Q: What does HSE06-D3(BJ)//r2SCAN+rVV10 give for MoCl5 adsorbed on a full inhibitor layer of phenylphosphonic acid (bound by PhPO3H2 + OH* → PC6H6O3* + H2O; 3.4 per nm²), less one molecule per cell, on a-SiO2 with an OH site density of 4.1 sites/nm² (1.45 nm² cell) (remark: not checked against measurements; one patch of a glass that a learned potential made; the slab has a lower form)?
A: The molecular adsorption energy (negative if bound) is -1.92 eV.

Q: What does optB88-vdW//r2SCAN+rVV10 give for tricarbonyl(trimethylenemethane)ruthenium adsorbed on a full inhibitor layer of trichloro(propyl)silane (bound by Si(nPr)Cl3 → SiC3H7Cl2* + Cl*; 1.7 per nm²) on clean (100)-oriented TiN surface (1.78 nm² cell) (remark: not checked against measurements)?
A: The molecular adsorption energy (negative if bound) is -1.19 eV.

Q: What does r2SCAN+rVV10 give for trihydrido(trimethylamine)aluminium adsorbed on a full inhibitor layer of aniline (bound by aniline → C6H6N* + ½ H2; 1.9 per nm²) on clean (0001) facet of Ru (1.57 nm² cell) (remark: not checked against measurements)?
A: The molecular adsorption energy (negative if bound) is -3.78 eV.

Task: estimate the r2SCAN+rVV10 result for tricarbonyl(2,3-dimethylbutadiene)ruthenium adsorbed on a full inhibitor layer of aniline (bound by aniline → C6H6N* + ½ H2; 5.4 per nm²), less one molecule per cell, on clean (111) facet of Cu (1.48 nm² cell) (remark: not checked against measurements).
Answer: molecular adsorption energy (negative if bound) -0.51 eV

Task: estimate the r2SCAN+rVV10 result for MoO2Cl2 adsorbed on a full inhibitor layer of benzotriazole (bound by benzotriazole + NH2* → C6H4N3* + NH3; 3.4 per nm²), less one molecule per cell, on a-Si3N4 slab terminated by NH2 (4.3 nm⁻²) and NH (4.3 nm⁻²) (1.16 nm² cell) (remark: not checked against measurements; one patch of a glass that a learned potential made; the slab has a lower form).
Answer: molecular adsorption energy (negative if bound) -1.20 eV

Task: estimate the optB88-vdW//r2SCAN+rVV10 result for MoCl5 adsorbed on a full inhibitor layer of diethyl disulfide (bound by Et2S2 → 2 C2H5S*; 2.7 per nm²), less one molecule per cell, on clean (110) facet of W (1.48 nm² cell) (remark: not checked against measurements; the inhibitors move aside, over an unknown barrier).
Answer: molecular adsorption energy (negative if bound) -6.15 eV

Q: What does optB88-vdW//r2SCAN+rVV10 give for tricarbonyl(cycloheptatriene)molybdenum adsorbed on a full inhibitor layer of acetic acid (bound by AcOH + OH* → C2H3O2* + H2O; 5.4 per nm²) on a-Al2O3 with an OH site density of 7.2 sites/nm² (1.11 nm² cell) (remark: not checked against measurements; one patch of a glass that a learned potential made; the reference layer relaxed to a lower form; the slab has a lower form)?
A: The molecular adsorption energy (negative if bound) is -0.88 eV.

Task: estimate the optB88-vdW//r2SCAN+rVV10 result for RuO4 adsorbed on AlN(0001), with NH2 on three in four of the top Al atoms and NH3 on the rest (1.00 nm² cell) (remark: not checked against measurements; the polar slab has an unscreened field).
Answer: molecular adsorption energy (negative if bound) -0.54 eV